Calculated properties

1. InAlSbBi in R3m, (11-20) surface, 9.2 Å film: PBE+rVV10L (remark: doubtful: it includes the strain energy of another functional's geometry) surface energy σ 0.5 J/m2
2. Al₃Co₂ in C2/m, (100) facet, 14.8 Å film: r2SCAN meta-GGA (remark: doubtful: the cells may differ in a second way, such as a distortion that only some of them made, so their differences needn't come from the stated change) work function Φ 3.8 eV
3. ZnO in F4̄3m, (110) facet, 4.9 Å film: DFT (PBE) valence band maximum below the vacuum level 5.9 eV; vs expt.: ZnO (P63mc): ionisation energy 7.3 eV (n-type, depends on adsorbed gases)
4. B20 MnSi in P213, (001) surface, 8.9 Å film: AM05 computed electronic band gap 0.0 eV; vs expt.: bulk MnSi (P213): band gap 0 eV (a metal, no gap)
5. ordered GaP₀.₂As₀.₄Sb₀.₄ in R3m, (112̄0) facet, 8.2 Å film: DFT (PBEsol) valence band maximum below the vacuum level 4.8 eV
6. chalcopyrite MgSiP₂, (110) facet, 16.2 Å film: DFT-LDA (remark: doubtful: it includes the strain energy of another functional's geometry) surface energy σ 1.0 J/m2
7. MnFe2Co in P3m1: MEAM (force field) arithmetic mean of the Voigt and Reuss shear moduli 51.52 GPa, VRH Young's modulus 140.8 GPa, elastic constant C11 247.9 GPa, elastic constant C12 146.5 GPa, elastic constant C13 126.7 GPa, elastic constant C33 286.0 GPa
8. Ga2SeS in P3m1, sheet, 3 layers: DFT-LDA computed minimum direct band gap 1.113 eV